SevenNet-l3i5 (machine-learned potential) gives trigonal TiMo2AlCo8 (space group P3m1) (remark: without LO-TO splitting) a highest phonon wavenumber at q = 0 (without LO–TO splitting) of 403 cm-1.
SevenNet-0+D3(BJ) (machine-learned potential) gives hexagonal ordered W0.5Mo0.5S2 (space group P-6m2) (remark: without LO-TO splitting) a highest phonon wavenumber at q = 0 (without LO–TO splitting) of 418 cm-1.
MACE-MPA-0 (machine-learned potential) gives monoclinic WV5N6 (space group C2/m) (remark: without LO-TO splitting) a highest phonon wavenumber at q = 0 (without LO–TO splitting) of 453 cm-1.
DFT-r2SCAN predicts that rhombohedral ZrSiC2 (space group R3m) (remark: without LO-TO splitting) has a highest phonon wavenumber at q = 0 (without LO–TO splitting) of 777 cm-1.